DFT results

Q: What does BEEF-vdW give for Ta2Re4W in C2/m (remark: doubtful: it includes the strain energy of another functional's geometry)?
A: The enthalpy of mixing ΔH$_{mix}$ from the C2/m end members Ta$_2$W$_5$ and Ta$_2$Re$_5$ is -30.85 meV per atom.

Q: What does vdW-DF-cx give for monoclinic Ta$_2$Re$_2$W$_3$ in Cm (remark: doubtful: it includes the strain energy of another functional's geometry)?
A: The enthalpy of mixing ΔH$_{mix}$ from the C2/m end members Ta$_2$W$_5$ and Ta$_2$Re$_5$ is -43.79 meV per atom.